Computed values

Ho2CuGe4O12 (space group P-1) by r2SCAN (remark: 4f levels left out) => E above hull 27 meV/atom, mass per unit volume 5.85 g/cm^3, net non-4f magnetic moment 1 μB per formula unit
AlO4Sr2 (space group I4/mmm, tetragonal) by r2SCAN => one-dimensional r.m.s. amplitude of vibration of strontium atoms at 298 K 0.075 Å, one-dimensional r.m.s. amplitude of vibration of aluminum atoms at 298 K 0.066 Å, one-dimensional r.m.s. amplitude of vibration of oxygen atoms at 298 K 0.083 Å